Calculated properties

| Formula | Case | Functional | Remark | Result |
|---|---|---|---|---|
| SiO₂(101) (α-cristobalite, single SiOH: 4.9 nm⁻²) | C atom (in C5H13OSi; bonded to H, O and 2 C) of the adsorbed product of the step O-SiMe2(NMe2)* + iPrOH → O-SiMe2(OiPr)* + HNMe2 (earlier: SiMe2(NMe2)2 binds at O-H and loses NMe2 as HNMe2), coverage 0.61 per nm² | r²SCAN on r²SCAN+rVV10 geometries | the product may have lower forms | atoms-in-molecules (AIM) charge on C in the ground state 0.52 e; net Bader charge of the core-ionized carbon atom, core-hole charge included -0.57 e; Bader electrons gained by the adsorbate upon core-hole creation (overestimates the charge transfer) 0.08 |
| clean CoSi₂(111) surface with Si–Co–Si trilayer termination | C atom (in C4CoO4; bonded to O and Co; C-O 1.14 Å, C-Co 1.78 Å; one of 4 alike) of reacted Co2(CO)8 (split into 2 × C4CoO4 (on Co and Si)), coverage 0.91 per nm² | r²SCAN on r²SCAN+rVV10 geometries | other products may be lower | atoms-in-molecules (AIM) charge on C in the ground state 1.05 e; net Bader charge of the core-ionized carbon atom, core-hole charge included 0.41 e; Bader electrons gained by the adsorbate upon core-hole creation (overestimates the charge transfer) 0.93; peak-to-peak variation of the initial-state carbon 1s shift among like atoms 0.11 eV |
| clean a-InGaZnO₄ slab | C atom (bonded to H and 2 O) of intact adsorbed HCOOH, coverage 0.86 per nm² | r²SCAN on r²SCAN+rVV10 geometries | one small patch, and a learned potential made the glass; at best metastable, as a reacted form is lower; less sure, as electrons probably drifted into a level that the hole pulls down | net Bader charge of the core-ionized carbon atom, core-hole charge included 0.47 e; Bader electrons gained by the adsorbate upon core-hole creation (overestimates the charge transfer) 0.45 |
| amorphous Al₂O₃ bearing 7.2 OH groups per square nanometer | C atom (bonded to 3 H and O; one of 4 alike) of intact adsorbed Ti(OMe)4, coverage 0.90 per nm² | r²SCAN on r²SCAN+rVV10 geometries | one small patch, and a learned potential made the glass; the surface is metastable, as it has a lower form | atoms-in-molecules (AIM) charge on C in the ground state 0.49 e; net Bader charge of the core-ionized carbon atom, core-hole charge included -0.57 e; Bader electrons gained by the adsorbate upon core-hole creation (overestimates the charge transfer) 0.10; peak-to-peak variation of the initial-state carbon 1s shift among like atoms 0.22 eV |
| 0.25 ML O(hcp)/Ru(0001)-(2×2) | C atom (in C2H6ClSi; bonded to 3 H and Si; one of 2 alike) of reacted SiMe2Cl2 (split into C2H6ClSi (on O and Ru) and Cl (on Ru)), coverage 0.99 per nm² | r²SCAN on r²SCAN+rVV10 geometries | other products may be lower | atoms-in-molecules (AIM) charge on C in the ground state -0.77 e |
| amorphous HfO₂ bearing 6.7 OH groups per square nanometer | C atom (in C3H9Si; bonded to 3 H and Si; one of 3 alike) of the adsorbed product of the step O-H* + SiMe3(NMe2) → O-SiMe3* + HNMe2, coverage 0.84 per nm² | r²SCAN on r²SCAN+rVV10 geometries | one small patch, and a learned potential made the glass; the product may have lower forms | atoms-in-molecules (AIM) charge on C in the ground state -0.74 e; net Bader charge of the core-ionized carbon atom, core-hole charge included -1.38 e; Bader electrons gained by the adsorbate upon core-hole creation (overestimates the charge transfer) 0.09; peak-to-peak variation of the initial-state carbon 1s shift among like atoms 0.29 eV |
| H-terminated Si(100)-(2×1) (one H per dimer atom) | C atom (in C8H11O2Si; bonded to H and 2 C; one of 5 alike) of the adsorbed product of the step Si-H* + SiPh(OMe)3 → Si-SiPh(OMe)2* + MeOH, coverage 0.85 per nm² | r²SCAN on r²SCAN+rVV10 geometries | the product may have lower forms | atoms-in-molecules (AIM) charge on C in the ground state 0.00 e; peak-to-peak variation of the initial-state carbon 1s shift among like atoms 0.06 eV |
| bare Mo(110) | C atom (in CH3; bonded to 3 H, and to 3 Mo of the surface) of reacted HfCp2Me2 (split into C11H13Hf (on Mo) and CH3 (on Mo)), coverage 0.89 per nm² | r²SCAN on r²SCAN+rVV10 geometries | other products may be lower | atoms-in-molecules (AIM) charge on C in the ground state -0.51 e; net Bader charge of the core-ionized carbon atom, core-hole charge included -1.26 e; Bader electrons gained by the adsorbate upon core-hole creation (overestimates the charge transfer) 0.64 |
| adsorbate-free W(110) | C atom (in C8H8O2Ru; bonded to O and Ru, and to 3 W of the surface; one of 2 alike) of reacted tricarbonyl(1,3-cyclohexadiene)ruthenium (split into C8H8O2Ru (on W) and CO (on W)), coverage 0.88 per nm² | r²SCAN on r²SCAN+rVV10 geometries | other products may be lower | atoms-in-molecules (AIM) charge on C in the ground state -0.10 e; net Bader charge of the core-ionized carbon atom, core-hole charge included -0.66 e; Bader electrons gained by the adsorbate upon core-hole creation (overestimates the charge transfer) 1.05; peak-to-peak variation of the initial-state carbon 1s shift among like atoms 0.18 eV |
| bare (100) face of TiN | C atom (bonded to 3 H and C) of intact adsorbed EtSH, coverage 0.86 per nm² | r²SCAN on r²SCAN+rVV10 geometries | - | atoms-in-molecules (AIM) charge on C in the ground state 0.03 e |
| bare (110) face of RuAl | C atom (in C4F3; bonded to F and 2 C, and to Ru of the surface) of reacted hexafluorobutadiene (split into 3 × F (on Al and Ru) and C4F3 (on Al and Ru)), coverage 1.00 per nm² | r²SCAN on r²SCAN+rVV10 geometries | other products may be lower | atoms-in-molecules (AIM) charge on C in the ground state 0.52 e; net Bader charge of the core-ionized carbon atom, core-hole charge included -0.58 e; Bader electrons gained by the adsorbate upon core-hole creation (overestimates the charge transfer) 0.93 |